Simulation summary

compound; case; theory; remark; result
Rh_6 on α-cristobalite SiO2(101) with 4.9 F/nm²; most stable structure located, not reacted with the substrate; HSE06+D3(BJ)//r2SCAN+rVV10; the same calculation in r2SCAN+rVV10 missed its lab check; binding energy per atom against free atoms (positive if bound) 2.51 eV
a 4-atom Ru cluster on hydroxylated α-Al2O3(0001), with 15.3 bridging OH per nm²; lowest form found, unreacted with the surface; HSE06+D3(BJ)//r2SCAN+rVV10; "the same calculation in r2SCAN+rVV10 missed its lab check; its magnetic state differs between methods; the flat form isn't level"; "binding energy per atom against free atoms (positive if bound) 2.56 eV; energy to split into adsorbed clusters of 2 and 2 atoms 2.57 eV"
a 6-atom W cluster on monolayer MoSe2; lowest form found, unreacted with the surface; HSE06+D3(BJ)//r2SCAN+rVV10; the same calculation in r2SCAN+rVV10 missed its lab check; binding energy per atom against free atoms (positive if bound) 4.89 eV
3-atom tin nucleus on the graphene surface; most stable structure located, not reacted with the substrate; PBEsol; "the same calculation in r2SCAN+rVV10 missed its lab check; the program warned about an electronic state"; binding energy per atom against free atoms (positive if bound) 2.10 eV
monolayer MoS2 with an adsorbed Pt_2 cluster; most stable structure located, not reacted with the substrate; rev-vdW-DF2; "the same calculation in r2SCAN+rVV10 missed its lab check; the program warned about an electronic state"; binding energy per atom against free atoms (positive if bound) 3.23 eV
Sn_6 on clean Si(100)-p(2×2) with buckled dimers; most stable structure located, not reacted with the substrate; rev-vdW-DF2; "the same calculation in r2SCAN+rVV10 missed its lab check; a larger cell may hold a lower, longer shape; the program warned about an electronic state; the flat form isn't level"; binding energy per atom against free atoms (positive if bound) 3.64 eV
2-atom Ni cluster on the bare GaN(10-10) surface; most stable structure located, not reacted with the substrate; rev-vdW-DF2; "the same calculation in r2SCAN+rVV10 missed its lab check; the program warned about an electronic state"; binding energy per atom against free atoms (positive if bound) 3.50 eV
Pt_3/TiN(111)-Ti (clean surface, Ti-terminated); most stable structure located, not reacted with the substrate; PBEsol; "the same calculation in r2SCAN+rVV10 missed its lab check; includes a change of the slab's own moment; the program warned about an electronic state; the slab's magnetism may be an artefact"; binding energy per atom against free atoms (positive if bound) 7.49 eV